Computed values

## Ca3Y2Ti3O12 in Ia-3d
r²SCAN results
average volume per atom: 13.6 A^3/atom

## CaThB₄C₄ in P4/m
GGA-PBEsol results
formation energy per atom: -0.40 eV per atom